{"formula": "hafnium titanium zirconium oxide HfTiZr2O8", "sg": "P-42m", "xc": "DFT (PBE)", "remark": "doubtful", "electron band mass [mₑ]": 2.22}
{"formula": "lithium beryllium arsenide LiBeAs", "sg": "P4/nmm", "case": "(100) surface plane, 3.7-Å-thick slab", "xc": "DFT (PBEsol)", "surface energy γ [J m⁻²]": 0.66}
{"formula": "diamond cubic Si", "sg": "Fd-3m", "case": "P_Si center, site fraction 1/32", "xc": "SevenNet-l3i5 (machine-learned potential)", "substitution energy E_sub [eV]": 0.30}
{"formula": "SnGeN2 (010) surface", "sg": "Ima2", "case": "11.5-Å-thick slab", "xc": "DFT (PBEsol)", "EA [eV]": 3.90}
{"formula": "molybdenum nickel silicide MoNiSi", "sg": "F-43m", "case": "(110) surface plane, 5.9-Å-thick slab", "xc": "DFT (r2SCAN)", "remark": "doubtful: it includes the strain energy of another functional's geometry", "surface energy γ [J m⁻²]": 1.88}
{"formula": "monoclinic HfO2", "sg": "P21/c", "case": "P_O center (3-fold site), site fraction 1/16", "xc": "HSE06@PBE", "calculated widest DOS gap near the Fermi level E_F [eV]": 1.922, "calculated electronic gap between occupied and empty levels [eV]": 1.782, "total spin magnetic moment of the cell [Bohr magnetons]": 1, "largest atomic spin magnetic moment [Bohr magnetons]": 0.261, "experiment": "undoped HfO2 (monoclinic, P21/c): band gap = 6.0 eV (approximate)"}
{"formula": "hafnium tantalum niobium nitride Hf2TaNb2N5", "sg": "Imm2", "xc": "DFT (r2SCAN)", "V/N [Å3/atom]": 11.0}
{"formula": "sodium aluminum germanide NaAlGe", "sg": "P4/nmm", "case": "(100) surface plane, 6.2-Å-thick slab", "xc": "DFT (r2SCAN)", "surface energy γ [J m⁻²]": 0.71}
{"formula": "Li2SnN2", "sg": "P-3m1", "case": "(11-20) surface, 9.8 Å film", "xc": "PBE+D3(BJ)", "ionization potential (IP) [eV]": 4.33}
{"formula": "ruthenium cobalt silicide RuCoSi2", "sg": "P4/mmm", "xc": "SevenNet-0 (machine-learned potential)", "remark": "without LO-TO splitting", "highest-frequency Γ mode without LO–TO splitting [1/cm]": 369}
{"formula": "aluminum tin oxide Al4SnO8", "sg": "C2/m", "case": "N_O center (next to 4 Al), site fraction 1/24", "xc": "HSE06@PBE", "calculated widest DOS gap near the Fermi level E_F [eV]": 2.860, "calculated electronic gap between occupied and empty levels [eV]": 1.970, "total spin magnetic moment of the cell [Bohr magnetons]": 1, "largest atomic spin magnetic moment [Bohr magnetons]": 0.222}
{"formula": "BiSb3SeTe5", "sg": "Cm", "xc": "r²SCAN0", "calculated widest DOS gap near the Fermi level E_F [eV]": 0.924, "calculated electronic gap between occupied and empty levels [eV]": 0.924}
{"formula": "intermetallic Fe3Ga", "case": "film, in (110) orientation,, ~8 Å thick, outermost Fe replaced by Ru", "xc": "revPBE", "calculated band gap [eV]": 0.00}
{"formula": "zirconium tin sulfide ZrSnS4", "sg": "P3m1", "case": "Sb_S center (site 3 of 4), 2.78% Sb doping", "xc": "hybrid DFT (HSE06)", "calculated widest DOS gap near the Fermi level E_F [eV]": 0.658, "calculated electronic gap between occupied and empty levels [eV]": 0.394, "total spin magnetic moment of the cell [Bohr magnetons]": 1, "largest atomic spin magnetic moment [Bohr magnetons]": 0.285}
{"formula": "intermetallic ZrNb2 (010) surface", "sg": "Fmmm", "case": "14.8-Å-thick slab", "xc": "revPBE", "workfunction [eV]": 3.72}
{"formula": "Ga4SeS3", "sg": "P3m1", "case": "at a (0001) biaxial strain of -0.8%", "xc": "PBE0@PBE", "calculated widest DOS gap near the Fermi level E_F [eV]": 2.903, "calculated electronic gap between occupied and empty levels [eV]": 2.903}
{"formula": "Pb5S4Se (11-20) surface", "sg": "R-3m", "case": "8.6-Å-thick slab", "xc": "DFT (r2SCAN)", "remark": "doubtful: it includes the strain energy of another functional's geometry", "surface energy γ [J m⁻²]": 0.32}
{"formula": "Re3Al", "sg": "Cmcm", "xc": "DFT (PBEsol)", "density of states within about 0.4 eV of the Fermi energy [states/eV per atom]": 0.643}
{"formula": "Fe2SrP4O14", "sg": "P-1", "case": "Mn_Fe center (site 2 of 2), site fraction 1/4", "xc": "r²SCAN+rVV10", "remark": "not the ground state", "total spin magnetic moment of the cell [Bohr magnetons]": 19, "largest atomic spin magnetic moment [Bohr magnetons]": 3.967}
{"formula": "willemite-II Si3N4", "sg": "I-43d", "case": "neutral H_i center, supercell size: 28 atoms, chemical potential limit: Si-rich", "xc": "RPBE", "remark": "doubtful: it includes the strain energy of another functional's geometry", "formation energy [eV]": 3.62}
{"formula": "magnesium zinc oxide MgZn2O3", "sg": "P3m1", "case": "neutral Vac_Zn center (site 2 of 4), pure-element reservoirs, 36-atom supercell", "xc": "DFT (PBE)", "formation energy [eV]": 5.40}
{"formula": "tantalum niobium selenide TaNbSe8", "sg": "P422", "xc": "DFT (r2SCAN)", "V/N [Å3/atom]": 22.9}
{"formula": "C49-TiSi2", "case": "neutral Vac_Si center (8-fold site), 30-atom host supercell", "xc": "optB88-vdW", "density of states within about 0.4 eV of the Fermi energy [states/eV per atom]": 0.337}
{"formula": "Sb2SeTe2", "sg": "P21/m", "xc": "DFT (PBEsol)", "remark": "doubtful: it includes the strain energy of another functional's geometry", "ΔH_f [eV/atom]": -0.13}